PuH2Br6 (space group C2/c) by r2SCAN+rVV10 shifted to the HSE06 gap => calculated onset above band gap 0.07 eV, onset of direct absorption at 10 per μm 2.13 eV, direct absorption at 589 nm 8.8 per μm, efficiency of an ideal solar cell 0.5 μm thick by direct absorption 27.9 %
W2Mo (space group I4/mmm) by r2SCAN => states at the Fermi level per eV per atom of its element (W 5d) 0.35, states at the Fermi level per eV per atom of its element (Mo 4d) 0.40